compound, system, theory, remark, result
"H loss from cyclo[C(CHC)CCHCHCH]* to the surface, giving cyclo[C(CHC)CCCHCH]* + H*, on Ru(0001)", -, optB88-vdW//rev-vdW-DF2, the same calculation in rev-vdW-DF2 missed its lab check, activation barrier from the adsorbed reactant 0.71 eV
breakdown of Ir(CO)₂ already adsorbed on Al/Ir-terminated IrAl(110) into Ir(CO)* and CO*, -, r²SCAN+rVV10//rev-vdW-DF2, the same calculation in rev-vdW-DF2 missed its lab check; an earlier saddle may be higher, activation barrier from the adsorbed reactant 0.54 eV
the reaction TaBr3* → TaBr2* + Br* on Al-terminated Al3Ta(110), -, RPBE//rev-vdW-DF2, -, activation barrier from the adsorbed reactant 0.24 eV
surface reaction N₂O_ads → NO_ads + N_ads on single-crystal Ir(111), -, r²SCAN+rVV10//rev-vdW-DF2, the same calculation in rev-vdW-DF2 missed its lab check, activation barrier from the adsorbed reactant 0.38 eV; energy of the transition state relative to the gas-phase reactant -0.36 eV
reaction RhO(MeCp)* → RhO* + (MeCp)* on Rh(211), -, rev-vdW-DF2, this method missed its lab check, activation barrier from the adsorbed reactant 0.83 eV
surface reaction AlH₂(acac)(ads) → AlH₂(ads) + acac(ads) on Al/Sc-terminated Al₃Sc(111), acac: acetylacetonate, optB88-vdW//rev-vdW-DF2, the same calculation in rev-vdW-DF2 missed its lab check, activation barrier from the adsorbed reactant 0.33 eV; energy of the transition state relative to the gas-phase reactant -1.51 eV
the reaction CH3C(CH3)NCCHN* → CH3C(CH2)NCCHN* + H* on Al/Co-terminated CoAl(110), -, r²SCAN+rVV10//rev-vdW-DF2, the same calculation in rev-vdW-DF2 missed its lab check; the energy of spin polarization is rev-vdW-DF2's; the slab's lower magnetic state isn't used, activation barrier from the adsorbed reactant 0.82 eV
the reaction COH* → CO* + H* on Si-terminated MnP-type RhSi(011) (axes b < a < c), -, RPBE//rev-vdW-DF2, -, activation barrier from the adsorbed reactant 0.46 eV
dissociation step *CH₂C → *CH₂ + *C on the (110) facet of Mo, -, r²SCAN+rVV10//rev-vdW-DF2, the same calculation in rev-vdW-DF2 missed its lab check, activation barrier from the adsorbed reactant 1.17 eV
the reaction CH3O* → CH3* + O* on Sc/Si-terminated ScSi(010) (axes c < a < b), -, optB88-vdW//rev-vdW-DF2, the same calculation in rev-vdW-DF2 missed its lab check, activation barrier from the adsorbed reactant 1.57 eV
reaction MoCp2* → Mo(Cp)* + (Cp)* on Si-terminated Mo3Si(110), -, r²SCAN+rVV10//rev-vdW-DF2, the same calculation in rev-vdW-DF2 missed its lab check, activation barrier from the adsorbed reactant 0.24 eV
the reaction OSiO* → SiO* + O* on Si-terminated NbSi2(10-12), -, RPBE//rev-vdW-DF2, "the surface itself rearranges; the barrier may be too low, as DFT didn't follow the whole path", activation barrier from the adsorbed reactant 0.52 eV
surface reaction CHCHO_ads → CHCO_ads + H_ads on single-crystal W(110), -, rev-vdW-DF2, this method missed its lab check, activation barrier from the adsorbed reactant 0.57 eV
formation of SiCl₂SiCl₃* and Cl* from Si₂Cl₆* on the Ni/Si-terminated NiSi(111) slab at an initial coverage of 2.6 Si* per nm², 1.16 nm² cell, RPBE//rev-vdW-DF2, "the reactant is unbound in this method, so this means little", activation barrier from the adsorbed reactant 0.78 eV
reaction Mo((CH3)3CNH)((CH3)3CN)(NH)* → Mo((CH3)3CN)2(NH)* + H* on Mo/N-terminated β-Mo2N(001), -, RPBE//rev-vdW-DF2, -, activation barrier from the adsorbed reactant 1.14 eV
bond-scission step CH₃C(O)₂CHC(CH₃)O(a) → acac(a) + O(a) on the Co(0001) slab, acac: acetylacetonate, optB88-vdW//rev-vdW-DF2, the same calculation in rev-vdW-DF2 missed its lab check, activation barrier from the adsorbed reactant 0.09 eV
"decomposition CHNH* → CNH* + H* over Si-terminated PtSi(011), indexed with b < a < c", -, optB88-vdW//rev-vdW-DF2, the same calculation in rev-vdW-DF2 missed its lab check, activation barrier from the adsorbed reactant 1.44 eV
SiI₂N(CH₃)₂(a) → SiIN(CH₃)₂(a) + I(a) step on the C49-TiSi₂(021) slab terminated by Si (bulk cell with a < c < b), -, r²SCAN+rVV10//rev-vdW-DF2, the same calculation in rev-vdW-DF2 missed its lab check, activation barrier from the adsorbed reactant 0.23 eV
splitting of surface-bound NO into adsorbed nitrogen and oxygen atoms on Al-terminated CuAl₂(001) in the θ phase, -, r²SCAN+rVV10//rev-vdW-DF2, the same calculation in rev-vdW-DF2 missed its lab check; the saddle has no imaginary mode on a rigid slab; the surface itself rearranges, activation barrier from the adsorbed reactant 0.22 eV
the reaction CH2N* → HCN* + H* on Co/Si-terminated CoSi(100), -, r²SCAN+rVV10//rev-vdW-DF2, the same calculation in rev-vdW-DF2 missed its lab check; the slab's lower magnetic state isn't used, activation barrier from the adsorbed reactant 1.12 eV
the reaction AlH3I* → AlH3* + I* on Al-terminated γ-TiAl(110), -, RPBE//rev-vdW-DF2, a bond is so stretched that an adsorbate may be little more than its pieces, activation barrier from the adsorbed reactant 0.60 eV
surface reaction H₂(ads) → 2 H(ads) on Si-terminated WSi₂(112) (tetragonal phase), -, r²SCAN+rVV10//rev-vdW-DF2, the same calculation in rev-vdW-DF2 missed its lab check, activation barrier from the adsorbed reactant 0.60 eV; energy of the transition state relative to the gas-phase reactant 0.55 eV
"SiCl₂N(C(CH₃)(NCH₃))(CH₃)_ad → Me-amd_ad + SiCl₂_ad at the (011) surface of IrSi (Si-terminated, axis convention b < a < c)", "Me-amd: N,N'-dimethylacetamidinate", r²SCAN+rVV10//rev-vdW-DF2, the same calculation in rev-vdW-DF2 missed its lab check, activation barrier from the adsorbed reactant 0.49 eV
surface decomposition of CH₃NHCH* to CH₃NHC* + H* on the Si termination of CoSi₂(111), -, RPBE//rev-vdW-DF2, -, activation barrier from the adsorbed reactant 0.81 eV